First-principles data

## TiSiGeNbO8 [I-4m2]
revTPSS results
magnetization M: 0.1 μ_B/atom

## MgCdNi4O8 [F-43m]
GGA-PBE results
magnetization M: 0.3 μ_B/atom

## FeB [Pnma], uniaxial [010] strain of +2.4%
GGA-PBEsol results
magnetization M: 0.5 μ_B/atom
measured: unstrained FeB (Pnma): saturation moment per atom 0.56 μB (extrapolated to 0 K)

## WTiV2O8 [P2/m]
GGA-PBEsol results
magnetization M: 0.3 μ_B/atom

## Fe2OSe [Cmmm]
GGA-PBEsol results
magnetization M: 0.0 μ_B/atom

## Mn3FeNi12 [P4/mmm], under biaxial strain of +3% in the (001) plane
RPBE results
magnetization M: 1.2 μ_B/atom

## NbVO4 [P2/m]
PBEsol+U results
remark: not the ground state
magnetization M: 0.0 μ_B/atom

## MnCuAlSn [P4mm], under biaxial strain of +2.4% in the (001) plane
GGA-PBE results
magnetization M: 0.0 μ_B/atom